Ir$_{3}$Ga$_{2}$Al in #123, (110) surface plane, 8.5-Å-thick slab by HSE06 (remark: doubtful: it includes the strain energy of another functional's geometry) => surface formation energy 1.65 J/m2
MgScAu2 in Fm-3m, (110) surface, 7.0 Å film by HSE06 (remark: doubtful: it includes the strain energy of another functional's geometry) => surface formation energy 1.09 J/m2
Y$_{2}$Rh$_{2}$Zn in #15, (100) surface plane, 19.1-Å-thick slab by PBEsol => surface formation energy 1.47 J/m2
AgCu$_{3}$ in #74, (001) surface plane, 14.8-Å-thick slab by PBEsol => surface formation energy 1.24 J/m2
Hf4GaGeC2 in P-6m2, (11-20) surface, 4.9 Å film by HISS (remark: doubtful: it includes the strain energy of another functional's geometry) => surface formation energy 2.50 J/m2
BaCa$_{2}$Au$_{2}$ in #36, (010) surface plane, 14.6-Å-thick slab by LDA (remark: doubtful: it includes the strain energy of another functional's geometry) => surface formation energy 0.72 J/m2
HfTi$_{4}$N$_{4}$ in #87, (001) surface plane, 8.4-Å-thick slab by r2SCAN => surface formation energy 1.62 J/m2
Ti$_{2}$Co$_{2}$Al in #127, (100) surface plane, 10.1-Å-thick slab by PBEsol => surface formation energy 2.37 J/m2